Computed values

Formula	Symmetry	Case	Method	Remark	Result
Ca2MnNbO6	P4/mmm, No. 123	-	DFT-PBE	-	crystallographic density D_x 4.424 g/cm^3; mean nearest-neighbour (NN) spacing 2.080 Å; cell length a 3.950 Å; c-axis lattice parameter 7.796 Å; average distance from the Mn site to its 6 nearest neighbors 1.960 Å
AuO2	Fm-3m	-	DFT (LDA)	-	mean atomic volume 11.1 Å3/atom
Cl3CsCu2	Cmcm, No. 63	-	DFT-PBEsol	-	electron effective mass 0.40 m_e
SrFeO2	P4/mmm	+2.4% biaxial strain in the (001) plane, other dimensions held	DFT-PBEsol	-	magnetic moment per atom 0.79 μB per atom
PbHgTe2	R3m	+3.6% biaxial strain in the (0001) plane, other dimensions held	r²SCAN+D3(BJ)	-	electron effective mass 0.19 m_e
rock-salt HfC	Fm-3m	-	DFT-r2SCAN	without LO-TO splitting	maximum zone-center phonon frequency (no LO-TO splitting) 420 cm^-1
Cd3S2Se	I-4m2	-	DFT-PBEsol	-	K_0 58 GPa
NbO4V	P-421m, No. 113	moments aligned ferromagnetically	DFT-r2SCAN	-	magnetic moment per atom 0.33 μB per atom